| formula | case | functional | remark | result |
|---|---|---|---|---|
| gaseous Fe(CO)3 | name: tricarbonyliron | r²SCAN-D4//ωB97X-D3(BJ) | - | adiabatic ionisation potential (AIP) 7.84 eV |
| gaseous HNO3 | name: nitric acid | r²SCAN-D4//ωB97X-D3(BJ) | not checked against measurements | ionization energy (adiabatic, cation in loosely held pieces) 11.14 eV; EA_ad (anion greatly elongated) 0.98 eV; VDE (pronounced bond lengthening in the anion) 2.87 eV |
| gaseous RhF6 | name: rhodium hexafluoride | ωB97M-V//ωB97X-D3(BJ) | not checked against measurements; far from the other functionals | ionization energy (adiabatic, cation in loosely held pieces) 13.35 eV; vertical electron affinity EA_v 6.65 eV; adiabatic electron affinity 6.87 eV; anion VDE 7.10 eV |
| gaseous SeCl(OiPr) | name: chloro(isopropoxo)selenium | CCSD(T)//ωB97X-D3(BJ) | not checked against measurements; the ion is at best metastable | adiabatic ionisation potential (AIP) 8.49 eV |
| gaseous CHF2CF2CHF2 | name: 1,1,2,2,3,3-hexafluoropropane | r²SCAN-D4//ωB97X-D3(BJ) | - | adiabatic ionisation potential (AIP) 11.01 eV |
| gaseous MoS | name: molybdenum monosulfide | ωB97M-V//ωB97X-D3(BJ) | not checked against measurements | adiabatic ionisation potential (AIP) 7.34 eV; vertical electron affinity EA_v 1.44 eV; adiabatic electron affinity 1.55 eV; anion VDE 1.61 eV |
| gaseous ScCl2(PH3) | name: dichloro(phosphine)scandium | ωB97M-V//ωB97X-D3(BJ) | not checked against measurements | adiabatic ionisation potential (AIP) 6.39 eV |
| gaseous AlH(nBu) | name: butylhydridoaluminium | B2GP-PLYP-D3(BJ)//ωB97X-D3(BJ) | - | adiabatic ionisation potential (AIP) 5.93 eV |
| gaseous InMe2(thf) | name: dimethyl(tetrahydrofuran)indium | ωB97M-V//ωB97X-D3(BJ) | not checked against measurements | adiabatic ionisation potential (AIP) 4.82 eV |
| gaseous Re(OH)3 | name: trihydroxorhenium | CCSD(T)//ωB97X-D3(BJ) | not checked against measurements; a ground state's spin is unsure | adiabatic ionisation potential (AIP) 7.59 eV |
| gaseous CHBrI2 | name: bromodiiodomethane | PBE0-D3(BJ)//ωB97X-D3(BJ) | not checked against measurements | ionization energy (adiabatic, cation rearranged) 8.97 eV; vertical electron affinity EA_v 0.85 eV; adiabatic electron affinity 1.56 eV; anion VDE 2.56 eV |
| gaseous PtOBr2 | name: dibromooxoplatinum | CCSD(T)//ωB97X-D3(BJ) | not checked against measurements; a ground state's spin is unsure | adiabatic ionisation potential (AIP) 9.31 eV; vertical electron affinity EA_v 3.61 eV; adiabatic electron affinity 3.83 eV |
| gaseous GeHPh | name: hydrido(phenyl)germanium | ωB97M-V//ωB97X-D3(BJ) | not checked against measurements | adiabatic ionisation potential (AIP) 8.02 eV |
| gaseous SiCl | name: chlorosilylidyne radical | B2GP-PLYP-D3(BJ)//ωB97X-D3(BJ) | - | adiabatic ionisation potential (AIP) 7.28 eV; adiabatic electron affinity 1.16 eV |
| gaseous VH3 | name: vanadium trihydride | ωB97M-V//ωB97X-D3(BJ) | not checked against measurements | ionization energy (adiabatic, cation rearranged) 6.87 eV; vertical electron affinity EA_v 1.11 eV; adiabatic electron affinity 1.53 eV; anion VDE 1.79 eV |
| gaseous CF4 | name: carbon tetrafluoride | B2GP-PLYP-D3(BJ)//ωB97X-D3(BJ) | not checked against measurements | ionization energy (adiabatic, cation in loosely held pieces) 14.34 eV |
| gaseous W(PF3)2 | name: bis(trifluorophosphine)tungsten | PBE0-D3(BJ)//ωB97X-D3(BJ) | not checked against measurements; a ground state's spin is unsure | adiabatic ionisation potential (AIP) 7.08 eV |
| gaseous PtCl | name: platinum monochloride | CCSD(T)//ωB97X-D3(BJ) | not checked against measurements; includes a large, rough spin-orbit shift | adiabatic ionisation potential (AIP) 9.55 eV; vertical electron affinity EA_v 2.41 eV; adiabatic electron affinity 2.42 eV; anion VDE 2.42 eV |
| gaseous InCl(StBu) | name: (tert-butanethiolato)chloroindium | ωB97M-V//ωB97X-D3(BJ) | not checked against measurements | adiabatic ionisation potential (AIP) 7.03 eV |
| gaseous GaF | name: gallium monofluoride | PBE0-D3(BJ)//ωB97X-D3(BJ) | not checked against measurements | adiabatic ionisation potential (AIP) 10.49 eV |
| gaseous SCl3 | name: sulfur trichloride | CCSD(T)//ωB97X-D3(BJ) | - | adiabatic ionisation potential (AIP) 7.92 eV; adiabatic electron affinity 3.95 eV |
| gaseous HfCl2(OSiH3) | name: dichloro(siloxo)hafnium | ωB97M-V//ωB97X-D3(BJ) | not checked against measurements | adiabatic ionisation potential (AIP) 7.27 eV |
| gaseous AlHEt2 | name: diethylhydridoaluminium | r²SCAN-D4//ωB97X-D3(BJ) | - | adiabatic ionisation potential (AIP) 8.24 eV |
| gaseous GaMe2Cl | name: chlorodimethylgallium | ωB97M-V//ωB97X-D3(BJ) | not checked against measurements | adiabatic ionisation potential (AIP) 9.41 eV; adiabatic electron affinity 0.40 eV; anion VDE 1.44 eV |
| gaseous GaMe2(NHtBu) | name: (tert-butylamido)dimethylgallium | r²SCAN-D4//ωB97X-D3(BJ) | not checked against measurements | adiabatic ionisation potential (AIP) 7.42 eV |
| gaseous BiMe | name: methylbismuth | B2GP-PLYP-D3(BJ)//ωB97X-D3(BJ) | - | adiabatic ionisation potential (AIP) 7.42 eV |
| gaseous MoSCl4 | name: tetrachlorosulfidomolybdenum | B2GP-PLYP-D3(BJ)//ωB97X-D3(BJ) | not checked against measurements | ionization energy (adiabatic, cation rearranged) 9.50 eV; vertical electron affinity EA_v 3.50 eV; adiabatic electron affinity 3.79 eV; anion VDE 3.81 eV |
| gaseous Si(nPr)F | name: fluoro(propyl)silicon | ωB97M-V//ωB97X-D3(BJ) | not checked against measurements | adiabatic ionisation potential (AIP) 8.30 eV |
| gaseous CF3CFCCF3 | - | ωB97M-V//ωB97X-D3(BJ) | not checked against measurements | ionization energy (adiabatic, cation rearranged) 8.09 eV |
| gaseous AgBr | name: silver monobromide | r²SCAN-D4//ωB97X-D3(BJ) | not checked against measurements; includes a large, rough spin-orbit shift | adiabatic ionisation potential (AIP) 9.41 eV |
| gaseous SF5CF2 | - | ωB97M-V//ωB97X-D3(BJ) | not checked against measurements | adiabatic ionisation potential (AIP) 8.97 eV |
| gaseous Ga(NEt2)3 | name: tris(diethylamido)gallium | B2GP-PLYP-D3(BJ)//ωB97X-D3(BJ) | not checked against measurements | adiabatic ionisation potential (AIP) 6.90 eV; adiabatic electron affinity -0.05 eV; anion VDE 1.03 eV |